PBEsol+D3(BJ) run on Hg2Cs2Br2I3Cl (Pm) (remark: doubtful: it includes the strain energy of another functional's geometry) finished: mixing energy relative to CsHgBrI2 and CsHgBrCl2 in the P21/m structure = 2.159 meV atom⁻¹
LAK run on CsHgBrICl (P21/m) (remark: doubtful: it includes the strain energy of another functional's geometry) finished: mixing energy relative to CsHgBrI2 and CsHgBrCl2 in the P21/m structure = 8.291 meV atom⁻¹